DFT results

| crystal | space group | functional | remark | E_f [eV atom⁻¹] |
|---|---|---|---|---|
| SSiTe | #46 | optPBE-vdW | - | -0.35 |
| SSeZr | #62 | SevenNet-l3i5 (machine-learned potential) | - | -1.37 |
| Ag₄Au₂NaRbS₄ | #12 | r2SCAN+D3(BJ) | doubtful: it includes the strain energy of another functional's geometry | -0.41 |
| O₈ScV₂Y | #82 | LDA | - | -3.29 |
| Zr2NbAu | P4/mmm | HSE06 | doubtful: it includes the strain energy of another functional's geometry | -0.26 |
| Al₆TaW | #12 | HSE06 | doubtful: it includes the strain energy of another functional's geometry | -0.26 |
| Y₂Zn | #140 | TM | doubtful: it includes the strain energy of another functional's geometry | -0.14 |
| LuRu2Ga2B | P4/mmm | MS2 | - | -0.53 |
| CaGeIn₄S₈ | #160 | SevenNet-0 (machine-learned potential) | - | -0.69 |
| BrCa₄ISTe | #10 | LDA | - | -1.75 |
| delta-Al₃Pd₂ | - | SCAN | doubtful: it includes the strain energy of another functional's geometry | -0.95 |
| Hf2PdN | R-3m | PET-OMat-S (machine-learned potential) | - | -1.16 |